DFT results

r2SCAN+rVV10 gives a single Ni adatom on 2% biaxially tensile-strained freestanding monolayer 2H-WS2 (remark: not checked against measurements) a binding energy of the free neutral atom to the sheet (positive if bound) of 3.07 eV. rev-vdW-DF2 predicts that iron interstitial embedded in the layer of an unsupported 1T-PtSe2 monolayer (remark: not checked against measurements) has a binding energy of the free neutral atom to the sheet (positive if bound) of 3.01 eV. rev-vdW-DF2 gives hydrogen interstitial embedded in the layer of an unsupported 1T-PtS2 monolayer (remark: the same atoms are lower as another defect; not checked against measurements) a binding energy of the free neutral atom to the sheet (positive if bound) of -0.28 eV. rev-vdW-DF2 predicts that isolated Co adatom on an unsupported 1T-SnS2 monolayer (remark: the adatom has sunk in, nearly as a split interstitial; not checked against measurements) has a binding energy of the free neutral atom to the sheet (positive if bound) of 4.53 eV. rev-vdW-DF2 predicts that a single Au adatom on a free-standing 2H WSe2 monolayer with 2% in-plane biaxial compression (remark: its spin or shape changed in this method; not checked against measurements) has a binding energy of the free neutral atom to the sheet (positive if bound) of 0.86 eV. r2SCAN+rVV10 predicts that Fe_ad on free-standing ML h-BN (remark: not checked against measurements) has a binding energy of the free neutral atom to the sheet (positive if bound) of 0.40 eV. DFT-HSE06 predicts that iodine adatom on a free-standing trigonal-prismatic (2H) MoTe2 monolayer (remark: not checked against measurements) has a binding energy of the free neutral atom to the sheet (positive if bound) of 0.59 eV. DFT-HSE06 predicts that an adatom of Mo on free-standing monolayer MoSi2N4 (remark: not checked against measurements) has a binding energy of the free neutral atom to the sheet (positive if bound) of 0.01 eV.